Compound & Symmetry & Method & Enthalpy of formation [eV atom⁻¹] \\
\hline
K3Ba3Bi2Sb & P-62m & DFT (r2SCAN) & -0.9 \\
RhPdBi4 & P4/mmm & DFT (r2SCAN) & -0.1 \\
Fe2Ga3S7 & P1 & r2SCAN+rVV10 & -0.7 \\
Zn2TeS & I-42d & HSEsol & -0.7 \\